With r²SCAN, we obtain for the indium aluminum arsenide In5Al3As8 (space group #8) an E_form of -0.47 eV/atom.
With r2SCAN+D3(BJ)-ATM, we obtain for the gallium aluminum nitride Ga2Al3N5 (space group #160) (remark: doubtful: it includes the strain energy of another functional's geometry) an E_form of -1.26 eV/atom.
Calculations on the beryllium lead nitride BePbN2 (space group #122) with HSE (remark: doubtful) yield an E_form of 0.19 eV/atom.
Calculations on ZrNbAl2Ga2 (space group Imm2) with GGA-PBEsol yield an E_form of -0.42 eV/atom.
Calculations on BeZnTeSe (space group #26) with GGA-PBEsol yield an E_form of -0.50 eV/atom.
Calculations on the lithium magnesium mercury fluoride Li2MgHgF6 (space group #146) with r²SCAN yield an E_form of -2.86 eV/atom.
Calculations on the tantalum niobium platinum sulfide Ta2NbPtS8 (space group #25) with DFT-LDA (remark: doubtful: it includes the strain energy of another functional's geometry) yield an E_form of -0.94 eV/atom.
Calculations on the zirconium titanium molybdenum germanide ZrTi2MoGe2 (space group #99) with GGA-PBEsol yield an E_form of -0.54 eV/atom.
With HSE, we obtain for ZnAu2Sn intermetallic (space group #225) an E_form of 0.01 eV/atom.
Calculations on SrCa3Pb6Ga2 intermetallic (space group #160) with r2SCAN+SOC yield an E_form of -0.37 eV/atom.
Calculations on Al3NPAs (space group #44) with PET-OMat-S (machine-learned potential) yield an E_form of -0.59 eV/atom.
Calculations on Cd2Zn5STe6 (space group #160) with rev-vdW-DF2 (remark: doubtful: it includes the strain energy of another functional's geometry) yield an E_form of -0.42 eV/atom.
With GGA-PBEsol, we obtain for the indium telluride In2Te5 (space group #87) an E_form of -0.20 eV/atom. In the lab, In2Te5 (phase not stated) shows a formation enthalpy of -175.3 kJ/mol (298.15 K).
Calculations on Ca3AsIBr2 (space group #123) with SevenNet-0 (machine-learned potential) yield an E_form of -1.76 eV/atom.
Calculations on RbNaLiAs (space group R3m) with PET-OMat-S (machine-learned potential) yield an E_form of -0.43 eV/atom.
Calculations on Al2B2AsBi3 (space group #5) with GGA-PBEsol yield an E_form of 0.39 eV/atom.